DFT results

Q: What does r2SCAN+SOC give for Ba<sub>2</sub>SrCu<sub>3</sub>As<sub>3</sub> [R32] (R32 configuration, 58% heteroatomic pairs)?
A: The energy of formation is -0.90 eV/atom.

Q: What does DFT-r2SCAN give for W<sub>4</sub>MoGe<sub>3</sub> [I4/mcm]?
A: The energy of formation is 0.16 eV/atom.